Within HSE06, the Co(Si) defect in 3C-SiC (spin magnetic moments of 3 and 4 μB in charge states 0 and -1, respectively, metastable in charge state 0) (remark: the spin is unsure; such values missed their lab check) is found to have a relaxation energy (charge 0, from the geometry of charge -1) of 0.27 eV, a Huang Rhys factor (charge 0, from the geometry of charge -1) of 4.3, an effective phonon energy (charge 0, along the 0/-1 configuration coordinate) of 53 meV, a relaxation energy (charge -1, from the geometry of charge 0) of 0.29 eV, a Huang Rhys factor (charge -1, from the geometry of charge 0) of 4.2 and an effective phonon energy (charge -1, along the 0/-1 configuration coordinate) of 58 meV.

Within HSE06, the •Ga≡N3 defect near the interface of SiO2 on polar-face GaN (0.7 Å into the GaN from interface 1, the Ga face, (0001), of GaN against SiO2, total charge 0, reaction: Ga• + H2 → Ga-H + H) (remark: one path at one site in one model; not checked against measurements) is found to have a reaction energy from separated reactants to separated products of 1.19 eV.

GaSb (space group F-43m) doped with Sn to 1.1×10²¹ cm⁻³ (6.25% substitution of Ga) (periodic doping, neutral charge state, lattice vectors held at pristine r2SCAN+rVV10 values, SOC off) was studied in LAK on r2SCAN geometries (remark: not checked against measurements; the sampled k-points may miss some valleys), where its Fermi level above the conduction band edge (undoped host with as many electrons in jellium) equals 0.566 eV.

A C atom (bonded to H, 2 C and Ru; one of 5 alike) of intact adsorbed RuCpEt(CO)2 on bare Cu(111) (coverage 1.14 per nm²) was studied in r2SCAN on r2SCAN+rVV10 geometries (remark: a charge-transfer final state, so the main line may lie higher), where its Bader charge of C (with the core hole, counting its charge) equals -1.20 e and its adsorbate's gain of Bader electrons with the core hole (which overstates the charge transfer) equals 0.81.

Within r²SCAN, BP (F-43m) with S on 3.12% of the P sites (1.3×10²¹ cm⁻³) (periodic array of neutral dopants, at the undoped r2SCAN lattice) (remark: not checked against measurements) is found to have a mean linear lattice strain if the cell were freed of -0.028 %, a linear lattice strain per dopant density of -0.21 Å³ and a computed change in the band gap from the dopants' lattice strain alone of -0.001 eV.

Within rev-vdW-DF2, adsorbed CH2OH on Ir(211) with preadsorbed CO at 9.1 per nm² (in-plane cell area 1.09 nm²) (remark: this method missed its lab check on clean surfaces; the layer rearranges into a higher form than its reference, and a lower one may exist; an adsorbed state may be short-lived) is found to have a change in adsorption energy from the clean surface (positive if weaker) of 1.05 eV.

Within PBEsol, a 2-atom Nb cluster on bare θ-TaN(0001), ending in Ta (lowest form found, unreacted with the surface) (remark: the same calculation in r2SCAN+rVV10 missed its lab check; the program warned about an electronic state) is found to have a binding energy per atom against free atoms (positive if bound) of 7.18 eV.

Within LAK on r2SCAN geometries, a Zn atom (bonded to 4 O; 2.54 Å from the defect) at interstitial H (charge +1; as a hydroxyl; nearest metals Ga at 2.4 Å, Zn at 2.5 Å, Ga at 2.7 Å, Zn at 2.8 Å and In at 2.9 Å) in amorphous phase of In-Ga-Zn-O with 1:1:2 cation stoichiometry (remark: such values missed their lab check; a learned potential made the glass) is found to have a quadrupole coupling C_Q of ⁶⁷Zn of 19.2 MHz.